polar orthorhombic HfO₂ (Pca2₁), nearest-neighbor Mg_Hf–Ta_Hf pair, charge 0, spin 1/2, about C1 symmetry, nucleus: Hf with 7 O at 2.02 to 2.26 Å, 2.24 Å from the atom with the most spin
functional: HSE
remark: this charge is never the stable one; the electron may be partly the host's own; the isotropic part lacks core polarization
principal ¹⁷⁷Hf hyperfine value (smallest in size): -15.1 MHz
principal ¹⁷⁷Hf hyperfine value (middle in size): -15.9 MHz
principal ¹⁷⁷Hf hyperfine value (largest in size): -16.3 MHz